Calculated properties

Formula  Space group  System  Method  Remark  Result
gaseous nHexNH2  -  name: hexylamine  binary-encounter-Bethe (BEB) theory on G0W0 levels//ωB97X-D3(BJ)  not checked against measurements  electron kinetic energy at the ionisation cross-section peak (E_peak) 74 eV
polar orthorhombic (Pca21) Hf0.5Zr0.5O2 with S on 1.56% of the anion sites  -  stress-free, one quasi-random Hf16Zr16O63S cell  PBEsol  not checked against measurements  mean optical dielectric constant 5.45
monoclinic ZrO2  P21/c  Ca on Zr's site next to N on O's site, charge +2, spin 1/2, on the O site with 3 Zr at a mean 2.09 Å, about C1 symmetry, nucleus: O with 4 Zr at 2.11 to 2.29 Å, 2.56 Å from the atom with the most spin  PBEsol on HSE06 geometries  -  isotropic hyperfine interaction with the oxygen-17 nucleus -8.74 MHz; anisotropic ¹⁷O hyperfine coupling constant b (A∥ = a + 2b) -3.13 MHz; ¹⁷O C_Q -0.88 MHz; integrated spin magnetization in the atom's Voronoi volume 0.019 electrons
bilayer of H-WSeTe (Te-W-Se from the bottom) on H-WSeTe (Se-W-Te from the bottom) in AbA CbC stacking  -  site order: bottom to top, uppercase = anion  optB86b-vdW  not checked against measurements  calculated E_g 1.29 eV
alpha-quartz SiO2  P3221  Tc on Si's site, net spin 3 μB at charge 0 and 4 μB at charge -1  HSE06  -  configuration coordinate displacement ΔQ for the 0/-1 transition 4.80 amu^½ Å; peak atomic displacement for the 0/-1 charge-state pair 0.44 Å
O vacancy near the interface of an amorphous Al2O3 layer on a WSe2 monolayer  -  a-Al2O3 side, 4.9 Å from interface 2, site with 3 Al nearest neighbors  r2SCAN+rVV10  one site in one model; not converged with the cell's size; a lower structure may be missing; the same calculation in HSE06 missed its lab check  effective correlation energy U for defect charge q = +1 -1.03 eV
zinc blende GaAs  -  defect pair of the hydrogen interstitial and a substitutional magnesium impurity at the gallium site, charge state 0  r2SCAN  -  Bader partial charge q on one arsenic atom lying 2.4 Å from the defect center -0.23 e; Bader partial charge q on one arsenic atom lying 2.6 Å from the defect center -0.96 e; As Bader charge (mean of 2 atoms, 2.9 Å from defect centre) -0.99 e; Ga Bader charge (mean of 2 atoms, 3.7 Å from defect centre) 0.66 e; Bader partial charge q on one gallium atom lying 3.8 Å from the defect center 0.66 e; Ga Bader charge (mean of 2 atoms, 3.9 Å from defect centre) 0.67 e
amorphous phosphosilicate with a 1:8 phosphorus-to-silicon atom ratio (represented by Si32P4O74)  -  reaction P=O + HCl → P(Cl)-OH of one molecule with one P=O bond, for the bond with the lowest-lying transition state identified  r2SCAN on r2SCAN+rVV10 geometries  barely checked against measurements; the glass is a bond-switching model; probably about 0.2 eV too low, to judge by coupled cluster on molecules  activation energy relative to the molecule's lowest-energy state next to the bond 1.13 eV
amorphous indium zinc oxide with an atomic In:Zn ratio of 5:1  -  O atom (bonded to 2 In and 1 Zn; to 3 In and 1 Zn without the defect; 2.15 Å from the defect) at an O vacancy (charge +2; the missing O was bonded to 2 In and 1 Zn; nearest metals Zn at 2.1 Å, In at 2.5 Å, In at 2.5 Å, Zn at 2.6 Å and In at 3.4 Å)  LAK on r2SCAN geometries  such values missed their lab check; a learned potential made the glass; the sign means little, as η is near 1  NQCC C_Q for ¹⁷O -3.32 MHz
amorphous 4:1:1 indium-gallium-zinc oxide  -  O atom (of a hydroxyl; neighbours Zn at 2.12 Å (which has 5 O), In at 2.18 Å (5 O), In at 2.34 Å (6 O); H at 0.987 Å; 0.99 Å from the defect) at interstitial H (charge +1; as a hydroxyl; nearest metals In at 2.5 Å, Zn at 2.5 Å, In at 2.6 Å, In at 2.8 Å and In at 3.0 Å)  LAK with a full core hole on r2SCAN geometries  such values missed their lab check; a learned potential made the glass  chemical shift of the O K absorption edge onset vs. the same atom with the defect absent 2.25 eV; O K-edge absorption centroid shift relative to the same atom without the defect 0.67 eV
nickel diffusing along a symmetric Σ3 (112)[1-10] tilt boundary in FCC aluminum  -  -  r2SCAN  this method missed its lab check  segregation energy relative to the most stable site in bulk Al (negative = favourable) -0.64 eV
hydroxylated wurtzite ZnO(0001), with 5.6 bridging OH per nm²  -  Mo atom (bonded to 6 F, and to O of the surface) of intact adsorbed MoF6, coverage 0.92 per nm²  r2SCAN+rVV10  the slab has an unscreened polarization field; partly dissociated, with a bond stretched by over 18%; a bond of the surface opens  shortest Mo-F bond distance 1.86 Å; largest bonded Mo–F distance 2.18 Å; distance from adsorbate Mo to the bonded surface O atom 1.71 Å; vertical position with respect to the top non-H surface atom prior to adsorption 1.7 Å
regular hafnium–oxygen bond near the interface of amorphous HfO2 deposited on amorphous SiO2 (model 2)  -  0.9 Å into the amorphous HfO2 from interface 1, total charge 0, reaction: among the atoms of Hf-O + H2, a step that breaks Hf-O and H-H and forms Hf-O, Hf-H, Hf-O and O-H  r2SCAN  one path at one site in one model; may include a change elsewhere in the stack; the end differs between HSE06 and r2SCAN; not checked against measurements  reaction energy ΔE_r (E_FS − E_IS) 0.48 eV
silver interstitial near the heterointerface of an amorphous HfO2 film on amorphous InGaZn4O7  -  located 3.7 Å inside the amorphous InGaZn4O7 layer from interface 2, coordinated by 4 O at charge +5 and by 3 O + 3 Zn at charge +1  HISS  one site in one model; a metastable level in HSE06; includes a wider rearrangement of the stack; involves a charge at which the stack's own anions bond to each other; the defect moves or rebonds away from this site; not converged with the cell's size; its depth differs with its charge  (+5/+4) charge transition level above the VBM of amorphous InGaZn4O7 1.25 eV
clean (111) surface of platinum  -  recoil ejection of Pt from the surface, kick at 25° to the outward normal, random open azimuth, to the outermost Pt (tied to the surface by 9 Pt-Pt bonds), 0.80 nm² in-plane cell, 0 K  r2SCAN molecular dynamics  not checked against measurements; r2SCAN probably overstates the slab's magnetism  estimated outward kinetic energy of the ejected Pt atom after a recoil of 10.52 eV 0.40 eV; estimated outward kinetic energy of the ejected Pt atom after a recoil of 11.23 eV 1.15 eV
reaction Ru(dmpd)2* + H* → Ru(dmpd)* + Hdmpd* on Ru(0001) precovered with 10.1 H per nm²  -  1.59 nm² cell, Hdmpd: 2,4-dimethyl-1,3-pentadiene, dmpd: 2,4-dimethylpentadienyl  harmonic transition-state theory on rev-vdW-DF2  this method missed its lab check on clean surfaces' barriers; the barrier may be far too high, as the path may not begin at the reactant's lowest pose; the layer rearranges into a higher form than its reference, and a lower one may exist; the search may have missed a lower arrangement of the layer; the path may rise further; a lower path may have been missed; only an estimate, as no saddle converged; may be too fast, as any rise to the separated fragments isn't counted  log10 of the forward rate constant in s⁻¹ at 200 °C, per site at unit coverages 0.1; log10 of the forward rate constant in s⁻¹ at 300 °C, per site at unit coverages 2.2
F on N's site with added H near the interface of Si3N4 on the polar faces of GaN  -  3.2 Å into the GaN from its (0001) gallium-face interface with Si3N4 (interface 1)  r2SCAN  one site in one model; its depth differs with its charge; not checked against measurements  E_b (>0 bound) vs. interstitial H at 4.9 Å in GaN, E_F = E_VBM(GaN) -1.09 eV
SiH2I2 adsorbed on bare TiN(111), ending in Ti  -  coverage 1.08 per nm², reacted: split into SiH (on Ti), H (on Ti) and 2 × I (on Ti), 1 Si-H and 2 I-Si bonds opened  vdW-DF2  -  minimum I-Ti distance between adsorbate I and surface Ti 2.86 Å
TiTaN2  No. 141  niobium interstitial, ordered phase of the alloy  RPBE on r2SCAN geometries  not checked against measurements; it pushes an atom of Ti off its site  dissolution energy of Nb, referenced to bulk Nb 7.92 eV
diamond-cubic Ge  -  defect pair of the oxygen interstitial and the fluorine interstitial, at the measured lattice, charge -1, Cs symmetry, local vibrational mode: the highest of 2, an asymmetric Ge-O-Ge stretch  RPBE  the cell may be too small  ω_harm (64-site cell, 1 k-point) 758 1/cm
fluorinated monoclinic HfO2(-111), with 18.3 F per nm²  -  recoil ejection of HfF from the surface, kick along the outward normal to the group HfF as a whole with ligands that it shared with its neighbours, which has 3 Hf-O, 3 Hf-F and 1 F-Hf bonds to the surface and whose Hf lies 2.23 Å below the highest atom, 1.31 nm² cell at 0 K, one trajectory after a recoil of 22.28 eV, the departing fragment being the kicked atoms with any ligands that hung on them, less any that have broken away  r2SCAN molecular dynamics  -  m_sph of the departing fragment at t = 262.76 fs 0.00 μ_B
cleavage of AlH(CH3)2* into Al(CH3)2* and H* on the Al/Cu-terminated (101) surface of θ-phase CuAl2  -  -  harmonic transition-state theory on RPBE//rev-vdW-DF2  it probably has a faster way to split  log10 of the forward rate constant in s⁻¹ at 200 °C 12.5; log10 of the forward rate constant in s⁻¹ at 300 °C 12.7; log10 of the forward rate constant in s⁻¹ at 400 °C 12.9; log10 of the backward rate constant in site⁻¹ s⁻¹ at 300 °C and unit coverages 10.5; log10 of the reactive uptake coefficient per gas-surface collision at T = 300 °C 0.0
Ir  No. 225  C-F pair (interstitial C and F off-centre on a vacant Ir site), pair at 2.44 Å in a cell of 108 lattice sites, no bridging host atoms, 5 Ir in the first shell of C, 3 in that of F  r2SCAN  -  relaxation volume difference ΔΩ_rel (pair minus sum of isolated defects) -1.1 Å³; greatest distance moved by a host atom 0.09 Å; partial charge on carbon from Bader analysis -0.51 e; d_min(C-Ir) 2.00 Å; partial charge on fluorine from Bader analysis -0.65 e; d_min(F-Ir) 2.22 Å
bare Ni(111) substrate  -  ordered monolayer of the thiol C6H6S (R-SH → RS* + ½ H2, R = phenyl), surface density 3.21 molecules per nm², 1 in each cell  rev-vdW-DF2  this kind of calculation missed its lab check; a ring has leant over, and binds through its carbons  SAM thickness (uncoated surface's top atom to molecules' top atom, H atoms excluded) 3.8 Å